crystal; space group; system; method; result
PbSnSTe; R3m; -; DFT-PBE; atomic volume 30.0 Å3/atom
HfZrTi2Nb2N6; P3m1; superlattice with 2/2 periodicity; AM05; enthalpy of formation -1.79 eV atom⁻¹